Task: estimate the DFT-r2SCAN result for a Ge dopant on a Hf site in orthorhombic ZrHfO4 in Cmmm, orthorhombic.
Answer: d_min(Ge–O), q = +1 1.90 Å, distance of the Ge atom from the lattice site, charge +1 0.10 Å, d_min(Ge–O), q = 0 1.96 Å and distance of the Ge atom from the lattice site, charge 0 0.01 Å